First-principles data

formula & symmetry & case & method & remark & Q (V_Hf mechanism, equilibrium, Hf-rich, from the most stable site) [eV] & B-rich equilibrium activation enthalpy of diffusion via V_Hf, with its most stable site as the zero of energy [eV] \\
\hline
HfB2 (hafnium diboride) & P6/mmm & solute Mo atoms, Δμi ≤ 0 and vacancy E_f ≥ 0 as the only bounds on the rich limits, no limits from other compounds & optB86b-vdW on r2SCAN geometries & the same calculation in r2SCAN missed its lab check; may not be converged with the cell's size; this route is in doubt & 10.81 & 7.69 \\